Simulation summary

We ran r²SCAN on In on Si's site next to interstitial C in diamond cubic Si (Fd-3m) (net spin 1 μB at charge 0 and 0 μB at charge -1) (remark: such values missed their lab check) and found that its emission width at 0 K (electron capture at charge 0) is 0.11 eV and its emission width at 0 K (hole capture at charge -1) is 0.11 eV.

We ran ωB97M(2) with measured sublimation enthalpies and rev-vdW-DF2's formation energy of the solid on the reaction ScCp3(g) + 3/2 [AlCl3]2(g) + 6 H2(g) → Al3Sc(s) + 3 CpH(g) + 9 HCl(g) (remark: the same calculation in ωB97M-V missed its lab check) and found that its reaction enthalpy at 298 K is 12.94 eV.

We ran r2SCAN on HSE06 geometries on a Ba substitutional on Zr in baddeleyite (ZrO₂) (charge -1, spin 1/2, about C1 symmetry, nucleus: Ba with 8 O at 2.39 to 3.28 Å, part of the defect, 4.45 Å from the atom with the most spin) (remark: this charge is never the stable one; the isotropic part lacks core polarization) and found that its isotropic ¹³⁷Ba hyperfine coupling a is 95.2 MHz and its axial ¹³⁷Ba hyperfine coupling b (A∥ = a + 2b) is 29.9 MHz.

When CHNH₂(ads) → NH₂(ads) + CH(ads) on mixed-terminated (Si/Ti) Ti₅Si₃(0001) is calculated with optB88-vdW//rev-vdW-DF2 (remark: not checked against measurements; the program warned about an electronic state), the reaction energy (each species adsorbed separately) is -1.11 eV.